r²SCAN+rVV10 run on orthorhombic S2SnSr (Amm2) finished: calculated direct band gap = 0.872 eV
HSE06 hybrid DFT run on trigonal Bi2S6Sr (P-31m) finished: calculated energy band gap = 0.67 eV
r2SCAN meta-GGA run on Mo2CrMn3 (R-3m) finished: elastic stiffness coefficient c33 = 453.5 GPa, elastic stiffness coefficient c44 = 95.55 GPa, ν_VRH = 0.354, polycrystalline longitudinal sound velocity = 6.782 km s⁻¹, transverse acoustic velocity v_T in polycrystalline form = 3.226 km s⁻¹, Debye temperature Θ_D from the average sound velocity = 467.8 K
PBEsol+DMFT run on monoclinic Co2Fe2Ni3 (Cm) finished: max. long-lived d moment (PM state) = 2.209 μ_B, largest instantaneous d-shell moment m_inst = 2.573 μ_B